Computed values

Mo(110) (clean) vs. a-TiO2 (4.1 OH nm⁻²), initial uptake of MoO2Cl2 after the inhibitor 3-hexyne (100 Pa; a layer with a one-molecule gap in each cell wherever it stays), at 10 Pa precursor by transition-state theory on r²SCAN+rVV10 (no better than guessing on published processes) (remark: this method missed its lab check on sticking probabilities; first steps on ideal surfaces, not a film's selectivity; one patch of a glass that a learned potential made; this approach missed its lab check on selectivity; uptake on Mo(110) may be too high; uptake on TiO2 is rough) → log10 of the Mo(110)/TiO2 uptake rate ratio at 250 °C 0.0, log10 of the Mo(110)/TiO2 uptake rate ratio at 400 °C 0.0, log10 of the Mo(110)/TiO2 uptake rate ratio at 550 °C 0.1